{"compound": "ordered In0.25Ga0.75Te", "space_group": "I-42m, No. 121", "method": "PBEsol", "remark": "doubtful: the cell and its end members may not have kept one structure", "ΔE_mix vs. I4/mcm InTe and I4/mcm GaTe [meV per atom]": 28.38}